DFT results

When the BaGe₀.₂₅Hf₀.₇₅O₃/lead hafnate interface, strained to PbHfO₃ (001) is calculated with a dielectric-dependent hybrid+SOC (remark: this method failed a lab check: barrier for electrons), the electron barrier from the first layer into the second is -1.281 eV.
We ran r²SCAN on AuNi on top of amorphous hafnium oxide (remark: a learned potential made the glass; this method failed a lab check: effective work function on HfO₂) and found that its effective work function is 4.607 eV.
We ran HSE06+SOC on the Ga₀.₁₂₅Al₀.₈₇₅As/gallium arsenide interface, strained to GaAs (110) and found that its electron barrier from the first layer into the second is -0.152 eV, its hole barrier from the first layer into the second is -0.504 eV, its computed first layer's gap is 1.961 eV and its computed second layer's gap is 1.304 eV.
We ran r2SCAN+rVV10 on a Pca2₁ hafnium oxide (210)/P6̄m2 tungsten carbide (112̄0) junction (remark: an idealized interface; this method failed its lab check) and found that its inverse interface capacitance with frozen ions is 1.8 m²/F and its added equivalent oxide thickness with frozen ions is 0.6 Å.
When a Hf₂Cu contact on SiGe (100) is calculated with r²SCAN, the interface energy is -0.29 J/m².
We ran r²SCAN on a tantalum disilicide contact on silicon (100), with segregated C and found that its interface energy is 1.66 J/m².
We ran r2SCAN with HSE06 band edges on an YPt₂ contact on cadmium selenide (0001) (remark: this method failed its lab check) and found that its electron barrier is -0.44 eV and its hole barrier is 1.85 eV.
We ran r2SCAN+rVV10 with HSE06 band edges on Pnma YAlO3(100) on Fm-3m ZrO2(110) and found that its valence offset (film less substrate) is -1.61 eV and its conduction offset (film less substrate) is 0.75 eV.
We ran r2SCAN+rVV10 with HSE06 band edges on P4̄m2 AlGaAs₂ (100) [zincblende (110)] on a P4̄m2 InGaAs₂ (100) [zincblende (110)] substrate (remark: not checked against measurements) and found that its valence offset (film less substrate) is -0.44 eV and its conduction offset (film less substrate) is 0.75 eV.
When YB2 on InAlP2(001) is calculated with r²SCAN, the interface energy is 0.09 J/m².
When Al₃Ag on top of amorphous silica is calculated with r²SCAN (remark: a learned potential made the glass), the effective work function is 3.910 eV, the work function of the parted electrode is 4.186 eV and the unrelaxed work of separation is 0.533 J/m².
We ran r2SCAN+rVV10 on copper (111)/hafnium silicate (100) (zircon type) and found that its spacing is 1.92 Å.
We ran r2SCAN+rVV10 on I4/mmm BaO2(001) on P-3m1 ZrSe2(0001) and found that its work of separation is 0.37 J/m², its shortest distance across is 2.92 Å and its interface dipole is -0.82 eV.
When Fd3̄m zinc aluminate (110) on a F4̄3m silver iodide (110) substrate is calculated with r2SCAN+rVV10 with HSE06 band edges, the valence offset (film less substrate) is -1.83 eV and the conduction offset (film less substrate) is 1.93 eV.
We ran r²SCAN on an amorphous Al₀.₅Y₀.₅O₁.₀₉N₀.₂₇/4H-SiC gate stack (remark: a learned potential made the glass) and found that its insulator density is 4.065 g/cm³ and its insulator's optical permittivity is 3.612.
We ran r2SCAN+rVV10 on potassium (110)/cobalt monosilicide (001) (FeSi type) and found that its work of separation is 1.22 J/m², its work of adhesion (at most twice the metal's surface energy) is 0.26 J/m², its contact angle is 0 degrees and its spacing is 2.42 Å.
When Bi substituting for Ge or Si at the PtSi(110)/Si₀.₅Ge₀.₅(111) interface (1.25×10¹⁴ cm⁻²) is calculated with HSE06 (remark: the Fermi level reaches a band edge; a lone dopant may differ; an idealized interface; the same calculation in r2SCAN failed its lab check), the shift of the electron barrier (doped less clean) is -0.20 eV.
When R-3m Bi4Se3(0001) on C2/m TiO(20-1) is calculated with r2SCAN+rVV10, the work of separation is 1.99 J/m², the shortest distance across is 2.54 Å and the contact potential is 2.12 eV.
We ran r2SCAN with HSE06 band edges on a NbCr₂ contact on F-terminated diamond (111) (remark: this method failed its lab check) and found that its electron barrier is 0.44 eV and its hole barrier is 4.85 eV.
We ran a dielectric-dependent hybrid+SOC on the Ba0.5Sr0.5Hf0.25Ge0.75O3/Bi0.5La0.5ScO3 interface, strained to Bi0.5La0.5ScO3 (001) and found that its hole barrier from the first layer into the second is -0.954 eV, its computed first layer's gap is 3.652 eV and its computed second layer's gap is 3.841 eV.
We ran a dielectric-dependent hybrid+SOC on the strontium zirconate/BaTi₀.₇₅Hf₀.₂₅O₃ interface, strained to NdScO₃ (001) and found that its hole barrier from the first layer into the second is -0.653 eV, its computed first layer's gap is 5.878 eV and its computed second layer's gap is 3.446 eV.
When an Au₂Pb contact on gallium nitride (0001) is calculated with r2SCAN with HSE06 band edges (remark: this method failed its lab check), the electron barrier is 0.75 eV and the hole barrier is 2.40 eV.
When a Pt₃Sn contact on InAlP₂ (001) is calculated with r²SCAN, the interface energy is 0.12 J/m².
We ran HSE06+SOC on the GaP0.1875As0.8125/Ga0.75In0.25P interface, strained to GaP0.1875As0.8125 (110) and found that its electron barrier from the first layer into the second is 0.131 eV, its hole barrier from the first layer into the second is 0.363 eV, its computed first layer's gap is 1.554 eV and its computed second layer's gap is 2.048 eV.
When a P6̄m2 tungsten mononitride (101̄0)/4H silicon carbide (101̄0) junction is calculated with r2SCAN+rVV10 (remark: this method failed a lab check: work of separation), the work of separation is 2.32 J/m².
When a zirconium digermanide contact on 6H-SiC (0001̄) is calculated with r2SCAN with HSE06 band edges (remark: this method failed its lab check), the electron barrier is 1.37 eV and the hole barrier is 1.53 eV.
When a dinickel germanide contact on In₂AsP (001) is calculated with r2SCAN with HSE06 band edges (remark: this method failed a lab check: a barrier's change between two contacts on one III–V crystal; this method failed a lab check: a barrier's change between two nitrides or other such compounds on Si or Ge), the electron barrier is 0.04 eV and the hole barrier is 0.71 eV.
We ran HSE06+SOC on the Ga₀.₅In₀.₅As/InP₀.₅As₀.₅ interface, strained to InP (001) and found that its electron barrier from the first layer into the second is 0.057 eV, its hole barrier from the first layer into the second is 0.125 eV, its computed first layer's gap is 0.652 eV and its computed second layer's gap is 0.834 eV.
We ran r2SCAN with HSE06 band edges on a Zr₃Si₂ contact on silicon (100), with segregated Ag (remark: this method failed its lab check) and found that its electron barrier is 0.17 eV and its hole barrier is 0.95 eV.
When barium (110)/zirconia (001) (tetragonal zirconia structure) is calculated with r2SCAN+rVV10 with HSE06 band edges, the electron barrier is 0.65 eV.
When P6/mmm YCo5(0001) on P6/mmm LaCu2(0001) is calculated with r2SCAN+rVV10, the work of separation is 3.52 J/m², the shortest distance across is 2.33 Å and the contact potential is 0.08 eV.
We ran r2SCAN+rVV10 on a P6₃/mmc cobalt (0001)/F4̄3m indium arsenide (110) junction and found that its shortest distance across is 2.39 Å and its interface dipole is 0.75 eV.